| Compound | Symmetry | System | Functional | Result |
|---|---|---|---|---|
| PtZnAl2 | P-3m1 | - | PBEsol | a-axis lattice constant 3.970 Å; c-axis lattice parameter 5.069 Å; crystal density 7.546 g cm⁻³; ⟨d$_{NN}$⟩ 2.532 Å |
| S3 Se1 Sn1 W1 | P3m1 | biaxially strained by -1% in the (0001) plane | r2SCAN+D3(BJ) | a-axis lattice constant 3.368 Å; c-axis lattice parameter 12.45 Å; crystal density 6.483 g cm⁻³; ⟨d$_{NN}$⟩ 2.508 Å; shortest Sn nearest-neighbour distance 2.533 Å; largest Sn–ligand distance in the first coordination shell 2.538 Å |
| O6 Pb2 Sn1 Ti1 | P4mm | - | LDA | a-axis lattice constant 5.578 Å; c-axis lattice parameter 4.111 Å; crystal density 8.788 g cm⁻³; ⟨d$_{NN}$⟩ 2.036 Å; shortest Ti nearest-neighbour distance 1.765 Å; largest Ti–ligand distance in the first coordination shell 1.946 Å |
| Rh1 Ru11 | Amm2 | biaxially strained by -2.4% in the (010) plane | r2SCAN | a-axis lattice constant 8.328 Å; unit cell dimension b 2.750 Å; c-axis lattice parameter 13.72 Å; crystal density 12.84 g cm⁻³; ⟨d$_{NN}$⟩ 2.585 Å; shortest Rh nearest-neighbour distance 2.603 Å |